First-principles data

orthorhombic NbMoPt$_4$ (Pmmm, #47)
functional: rSCAN
DOS within ~0.4 eV of E$_F$: 0.563 states/eV per atom

CaCu4Zn4 (I4/m), (100) surface, 8.2 Å film
functional: HSE06
calculated bandgap energy: 0.00 eV

hexagonal Hf$_3$Pt$_2$NiAl$_3$ (P$\bar{6}$2m, #189)
functional: PBEsol
remark: without LO-TO splitting
maximum zone-center phonon frequency (no LO-TO splitting): 306 cm⁻¹

rhombohedral TiSn$_3$S$_6$Se$_2$ (R$\bar{3}$m, #166), neutral sulfur vacancy (V$_\text{S}$), 24-atom cell, from the pure elements
functional: PET-OMat-S+D3(BJ) (machine-learned potential)
E$_f$: 1.44 eV

PdNiCuIn2 (P3m1)
functional: MACE-MPA-0 (machine-learned potential)
remark: without LO-TO splitting
maximum zone-center phonon frequency (no LO-TO splitting): 218 cm⁻¹

orthorhombic Sc$_2$ZrNiCu$_2$AlGa$_2$ (Amm2, #38)
functional: HSE06
DOS within ~0.4 eV of E$_F$: 0.492 states/eV per atom

purple plague (AuAl2) (Fm-3m), Bi substituting for Al, 1 in 32
functional: rVV10
DOS within ~0.4 eV of E$_F$: 0.322 states/eV per atom

tetragonal Ca$_2$Rh (I4/mcm, #140)
functional: PET-OMat-S (machine-learned potential)
K$_0$: 43 GPa

monoclinic HfAu$_5$(100) (C2/m, #12), 13.2 Å film
functional: r2SCAN
average nearest-neighbour interatomic distance: 2.840 Å
extent of the slab's atomic coordinates along the surface normal: 11.76 Å
shortest interatomic distance: 2.796 Å

tetragonal Y$_2$RhAl$_8$ (P4/mmm, #123), zinc atom occupying an aluminum lattice site (Zn$_\text{Al}$) (site 3 of 3), 3.12% Zn
functional: PBEsol
DOS within ~0.4 eV of E$_F$: 0.296 states/eV per atom

hexagonal LaAg$_2$Al$_3$ (P6/mmm, #191), neutral aluminum antisite on the silver site (Al$_\text{Ag}$), 36-atom cell, from the pure elements
functional: PBEsol
E$_f$: 0.58 eV

triclinic Sb$_2$S$_3$ (antimony(III) sulfide) (P$\bar{1}$, #2), lead atom occupying an antimony lattice site (Pb$_\text{Sb}$) (site 3 of 4), 1 in 16
functional: LDA
calculated energy of the lowest unoccupied state relative to the highest occupied state: 0.000 eV

Hf2CoCu3Al2 (P3m1), neutral Hf vacancy (8-fold site), 32-atom cell
functional: HSE12s
DOS within ~0.4 eV of E$_F$: 0.415 states/eV per atom

monoclinic Cu$_2$Te (cuprous telluride) (C2/m, #12)
functional: GAM
DOS within ~0.4 eV of E$_F$: 0.222 states/eV per atom

laurionite-type SrHOI(010), 10.5 Å film
functional: PBEsol
ionization energy: 5.21 eV

orthorhombic Mg$_2$TiSiN$_4$ (Pmn2$_1$, #31)
functional: revTPSS
formation energy per atom: -1.20 eV atom⁻¹